Calculated properties

At the r²SCAN level, CaSiTeO6 [P21/c] shows a calculated least direct gap of 2.44 eV.

At the r²SCAN level, hexagonal YInO3 [P63cm] shows a bulk modulus of 158 GPa.